Calculated properties

monoclinic HfO₂ (space group P2₁/c, monoclinic), Sc_{Hf}-Si_{Hf} complex, charge 0, spin 1/2, about C1 symmetry, nucleus: Hf with 7 O at 2.02 to 2.33 Å, 3.54 Å from the atom with the most spin / DD-PBE0 on HSE06 geometries (remark: a lower, rearranged state exists; the isotropic part lacks core polarization) / isotropic hyperfine coupling constant of ¹⁷⁷Hf: -9.18 MHz / axial part (A∥ − A_iso)/2 of the ¹⁷⁷Hf hyperfine tensor: 0.70 MHz